| Compound | Symmetry | Method | Bulk modulus B0 [GPa] |
|---|---|---|---|
| AcTe₂S | #63 | r²SCAN+rVV10 | 47 |
| Ba2Re2O9 | P4/nmm | PBEsol | 28 |
| YBe₃O₃F₃ | #146 | r2SCAN | 125 |
| VMoTe2Cl6O3F7 | Pm | r²SCAN+rVV10 | 21 |
| lithium tetraselenophosphate (Li₃PSe₄) | #31 | r²SCAN+rVV10 | 30 |
| CdBi₂ | #14 | r²SCAN+rVV10 | 47 |
| ordered Mg₀.₅Zn₀.₅Sb₂ | #22 | r²SCAN+rVV10 | 38 |
| Li₃MgSi₄ | #76 | r2SCAN | 58 |